compound, system, theory, remark, E_ads of the molecule (negative = bound) [eV]
"methylated amorphous SiO2 (a model of SiOCH), with 2.8 Si-CH3 and 1.4 OH per nm²", "H2 adsorbed on a full inhibitor layer of hexafluoroacetylacetone (enol) (bound by Hhfac + OH* → C5HO2F6* + H2O; 0.7 per nm²), 1.45 nm² cell", r²SCAN+rVV10, this method missed its lab check on layers' densities and losses; one patch of a glass that a learned potential made; the slab may have a lower form, -0.04